DFT results

## NaAlSi (space group P4/nmm), +2% biaxial strain in the (001) plane
PBE results
average DOS within approximately ±0.2 eV of the Fermi level: 0.139 states/eV per atom

## B2 MgAg (space group Pm-3m, #221), +2.4% (110) biaxial strain, out-of-plane dimension fixed
PBE results
average DOS within approximately ±0.2 eV of the Fermi level: 0.295 states/eV per atom
average Fermi velocity: 12.56 10⁵ m/s
Drude plasma energy ħω_p averaged over directions: 8.295 eV
bulk resistivity × MFP, directional mean: 9.481 10⁻¹⁶ Ω m²
mean in-plane stress σ∥ (positive = tensile): 3.218 GPa

## TiSi (space group Fm-3m, #225)
r2SCAN results
average DOS within approximately ±0.2 eV of the Fermi level: 0.242 states/eV per atom
average Fermi velocity: 3.708 10⁵ m/s
Drude plasma energy ħω_p averaged over directions: 2.128 eV
bulk resistivity × MFP, directional mean: 42.80 10⁻¹⁶ Ω m²

## Pt₃In (space group Pm-3m, #221), lattice parameters set to Ag₃In values
revPBE results
average DOS within approximately ±0.2 eV of the Fermi level: 0.975 states/eV per atom
average Fermi velocity: 3.167 10⁵ m/s